Calculated properties

## bare Mo(110), surface Mo atom (bonded to H and 10 Mo, and to Al of the adsorbate; level with the adsorbate-free surface's top heavy atom) beside the adsorbed product of the step AlHMe2 → AlMe2* + H*, coverage 0.89 per nm²
r2SCAN+rVV10 results
remark: the product may have lower forms
d_Mo-H: 1.90 angstrom
d_min(Mo–Mo): 2.64 angstrom
longest Mo–Mo bond: 3.25 angstrom
bond length between surface Mo and adsorbate Al: 2.79 angstrom